Within DFT-r2SCAN, Hf4Cu2Zn5 (P2/m) is found to have a formation energy per atom of -0.14 eV/atom.
PuHF₄ (Cmcm, #63) was studied in DFT-r2SCAN, where its Pu-projected spin moment magnitude from a calculation with spin-orbit coupling equals 4.23 μ_B.